Computed values

According to HSE06+D3, Li2Zn2Se3 in R-3m has a mean atomic volume of 20 Å³ per atom.